We ran PET-MAD-S 1.6 (machine-learned potential) on B4NP2As (space group P3m1) and found that its heat of formation is -0.16 eV atom⁻¹.
When FeTi$_2$Si$_2$ (space group C2/m, #12) is calculated with LDA, the heat of formation is -0.83 eV atom⁻¹.
When Ba$_4$YAsO$_8$ (space group Cmmm, #65) is calculated with LDA (remark: doubtful: it includes the strain energy of another functional's geometry), the heat of formation is -2.92 eV atom⁻¹.
When Zr$_4$PtCu (space group I422, #97) is calculated with HSE06 (remark: doubtful: it includes the strain energy of another functional's geometry), the heat of formation is -0.45 eV atom⁻¹.
We ran PET-OMat-S (machine-learned potential) on HfZrSnSe$_6$ (space group P3m1, #156) and found that its heat of formation is -0.73 eV atom⁻¹.
We ran BLYP on MgCu2Zn3O6 (space group P31m) (remark: doubtful: it includes the strain energy of another functional's geometry) and found that its heat of formation is -1.41 eV atom⁻¹.
When La$_2$Pd$_2$Cd (space group P4/mbm, #127) is calculated with MACE-MPA-0 (machine-learned potential), the heat of formation is -0.78 eV atom⁻¹.
We ran r2SCAN on PbGe4S2Te3 (space group Cm) (remark: doubtful: it includes the strain energy of another functional's geometry) and found that its heat of formation is -0.14 eV atom⁻¹.
When Cu2CdGeSeS3 (space group P1) is calculated with LDA (remark: doubtful: it includes the strain energy of another functional's geometry), the heat of formation is -0.44 eV atom⁻¹.
When CoPt$_3$ (space group P4/nmm, #129) is calculated with HSE06 (remark: doubtful: it includes the strain energy of another functional's geometry), the heat of formation is -0.10 eV atom⁻¹.
We ran AM05 on AgRuNi$_2$C (space group P4/mmm, #123) and found that its heat of formation is 0.24 eV atom⁻¹.
We ran HSE06 on Hf$_2$Al$_2$C (space group R$\bar{3}$m, #166) and found that its heat of formation is -0.52 eV atom⁻¹.
When Rh2In2Sn (space group P-3m1) is calculated with rev-vdW-DF2, the heat of formation is -0.37 eV atom⁻¹.
When Au2CuAlTe4 (space group P1) is calculated with MS-B86bl (remark: doubtful: it includes the strain energy of another functional's geometry), the heat of formation is -0.18 eV atom⁻¹.
We ran PET-MAD-S 1.6 (machine-learned potential) on Zr3VC3N (space group R3m) and found that its heat of formation is -1.16 eV atom⁻¹.
When AsSeF (space group P6$_3$mc, #186) is calculated with WC, the heat of formation is -0.93 eV atom⁻¹.
We ran LDA on LaFe$_2$Ge (space group P6$_3$/mmc, #194) and found that its heat of formation is -0.31 eV atom⁻¹.
Measurements on AsS (α, realgar, P21/c) find a formation enthalpy of -31.8 kJ/mol (298.15 K). We ran mBEEF on AsS (arsenic(II) sulfide) (space group P6$_3$mc, #186) (remark: doubtful: it includes the strain energy of another functional's geometry) and found that its heat of formation is 0.50 eV atom⁻¹.
When Er$_3$Y$_5$Mn$_2$Pt$_2$ (space group I$\bar{4}$m2, #119) is calculated with PBE, the heat of formation is -0.39 eV atom⁻¹.
We ran r2SCAN on ZrNbCoSi$_2$ (space group I$\bar{4}$m2, #119) and found that its heat of formation is -0.49 eV atom⁻¹.
When Sc3AsS3 (space group P21/m) is calculated with PET-MAD-S 1.6 (machine-learned potential), the heat of formation is -1.98 eV atom⁻¹.
When Mg$_2$P$_2$O$_7$ (magnesium diphosphate) (space group P2$_1$/c, #14) is calculated with PBEsol, the heat of formation is -2.65 eV atom⁻¹.
We ran HSE06 on W$_2$Co$_3$Al (space group P4/mmm, #123) (remark: doubtful: it includes the strain energy of another functional's geometry) and found that its heat of formation is 0.14 eV atom⁻¹.
When CuAg$_3$Au$_3$In$_5$ (space group P3m1, #156) is calculated with AM05 (remark: doubtful: it includes the strain energy of another functional's geometry), the heat of formation is -0.01 eV atom⁻¹.